Computed values

aqueous oxidation of the Si-B bond of SiH2(OH)-BH3⁻ (a cluster model of boron-doped silicon) by HO2⁻, one-step oxidation, [etchant] = 1 M, 3 extra explicit H2O by DLPNO-CCSD(T)/CBS//B3LYP-D4 plus ωB97M-V/SMD solvation (remark: this method missed its lab check; continuum solvation is poor at so high a charge) => Gibbs free energy barrier at 25 °C (largest rise from the reactants or any preceding minimum) 76.1 kJ/mol, log10 of the Eyring rate constant per bond (s⁻¹) at 25 °C and 1 M etchant -0.5
a-InGaZnO4 at a low density of 5.24 g/cm³, O atom (bonded to 2 Ga and 1 Zn at 1.82 to 2.14 Å), defect-free quenched configuration #3 by r²SCAN (remark: such values missed their lab check; a learned potential made the glass) => electric quadrupole coupling constant C_Q of the O-17 nucleus -5.70 MHz, asymmetry parameter η of the electric field gradient tensor 0.69
a free-standing (101) film of 8 cation layers cut from polar orthorhombic (Pca21) HfO2, polar axis c, at -3% biaxial strain, with 1 × (OH⁻ added on the positive face and H⁺ added on the negative face) per 34 Å² cell by r2SCAN+rVV10 (remark: not checked against measurements) => mean nearest-neighbor cation–anion distance in cation layer 7 from the polarization's positive face 2.098 Å, mean nearest-neighbor cation–anion distance in cation layer 8 from the polarization's positive face 2.054 Å
a 6-atom Bi cluster on monolayer h-BN, lowest form found, unreacted with the surface by rev-vdW-DF2 (remark: the same calculation in r2SCAN+rVV10 missed its lab check) => Eb/n relative to isolated adatoms (positive = attractive) 2.14 eV, E_(N−1) + E1 − EN (adsorbed clusters and isolated adatom) 2.65 eV, average energy per atom needed to remove all atoms of the cluster from the surface to vacuum as free atoms 2.32 eV, ΔE of fission into supported clusters of size 4 and 2 1.20 eV, ΔE of fission into supported clusters of size 3 and 3 2.57 eV
the reaction RuO3(OH)* + H* → RuO3* + H2O* on Ru(0001) by optB88-vdW//rev-vdW-DF2 (remark: this method puts whole depositions too far uphill) => energy of reaction with all species adsorbed separately 0.11 eV
alpha-Al2O3, N–vacancy defect pair (N_O–Vac_O), charge -1, C1 symmetry, atom: the defect's N, with 4 Al as neighbours by r²SCAN => highest local vibrational mode (LVM) frequency with only this atom allowed to move 849 1/cm, middle principal Einstein frequency of the atom with the rest of the lattice held fixed 737 1/cm, lowest vibrational wavenumber from the single-atom partial Hessian (all other atoms frozen) 563 1/cm
alpha-quartz SiO2 (P3_221, trigonal), As–Ge defect pair (As_Si–Ge_Si), charge 0, spin 1/2, about C1 symmetry, nucleus: O with 1 Si at 1.62 Å and 1 As at 1.74 Å, 1.74 Å from the atom with the most spin by r2SCAN on HSE06 geometries (remark: this charge is never the stable one) => oxygen-17 quadrupole coupling constant (QCC) -7.77 MHz, ∫(ρ↑ − ρ↓) dV over the atom's Voronoi cell 0.026 electrons
Mo in place of one Si atom in the top plane of the Si-terminated hexagonal MoSi2(10-11) surface by RPBE on rescaled rev-vdW-DF2 geometries (remark: the same calculation in rev-vdW-DF2 missed its lab check on pure metals) => substitutional energy of Mo at the Si site (μ_Mo and μ_Si from the pure solids) 1.65 eV, energy of segregation from the corresponding site 4.5 Å deep to this site (negative if favorable) -0.58 eV